Compound & Symmetry & System & Functional & Remark & Result \\
\hline
AsBaPt2 & I-42d, No. 122 & - & BEEF-vdW & - & computed VBM–CBM gap 0.0 eV \\
Hg4ZnSe4Te & Imm2 & -2% biaxial strain in the (001) plane & DFT (PBEsol) & - & cell volume per atom 28 Å3/atom \\
NiRe2O8 (nickel(II) perrhenate) & P-3, No. 147 & up-up-down magnetic order & r2SCAN+rVV10 & - & maximum local spin moment 1.694 μ_B; energy relative to the FM-initialized state 0.001 meV per Ni atom \\
Li2ReS3 & R-3c, No. 167 & - & DFT-LDA & - & average DOS within approximately ±0.4 eV of the Fermi level 0.468 states/eV per atom \\
Hg5SnSTeSe4 & Cm & - & optB86b-vdW & - & average DOS within approximately ±0.4 eV of the Fermi level 0.297 states/eV per atom \\
GaVZn & P6_3/mmc, No. 194 & external pressure of 3 GPa & HSE06 hybrid DFT & doubtful & cell volume per atom 15 Å3/atom \\
CsAgO2 & Pmmm & - & PBEsol+D3(BJ) & doubtful: it includes the strain energy of another functional's geometry & formation energy from the elements -0.7 eV per atom \\
rhombohedral graphite (carbon) & R-3m, No. 166 & ε = +1.5% along [11-20], all other strain components zero & rev-vdW-DF2 & - & strain energy 6.216 meV atom⁻¹; tension-positive uniaxial stress 15.18 GPa \\
La4Ni3O10Pt & P-1, No. 2 & - & HSE06 hybrid DFT & - & magnetic moment per atom 0.2 μB per atom \\
Mg2HgZnTe4 & P3m1 & - & DFT (PBEsol) & - & computed direct band gap 0.518 eV \\
AlGa7Se6Te2 & P3m1, No. 156 & under uniaxial strain of -2% in the [1-100] direction & rev-vdW-DF2 & - & effective mass of electrons 0.39 m₀ \\
Br6Cs2KMo & Fm-3m, No. 225 & - & DFT (PBEsol) & - & Poisson's ratio ν_H in the Hill approximation 0.332; isotropic aggregate V_P 2.508 km s⁻¹; v_t (polycrystal) 1.259 km s⁻¹; Θ_D (elastic) 127.6 K \\